First-principles data

According to derived from HSE06, and from the study of self-trapping (r²SCAN, with the carrier's self-interaction removed), with any spin-orbit correction, Ba₂CuO₂Br in R3̄m, no. 166 has a calculated conduction band minimum relative to the small hole polaron level, with any spin-orbit correction to E_g of 2.74 eV.
According to r²SCANh, CuHg2InSe4 in Cm has an average volume per atom of 26.8 Å³/atom.
At the r²SCAN+rVV10 level, Ga₃₂P₃₂O in Cm, no. 8 (no spin) shows a formation enthalpy of -0.53 eV atom⁻¹.
At the DFT (r2SCAN) level, MnNiP2 in Pmc21 (no spin) shows an elastic shear modulus of 109 GPa and a Young's modulus (Y) of 274 GPa.